Within DFT-r2SCAN, ordered Fe3Al0.5In0.5C in Fm-3m is found to have a computed band gap of 0.0 eV. The (0001) surface of β-Si3N4 in P63/m (7.2 Å film) was studied in DFT-r2SCAN, where its computed band gap equals 2.3 eV. In the lab, bulk Si3N4 (amorphous) shows a band gap of 5.0 eV (approximate value).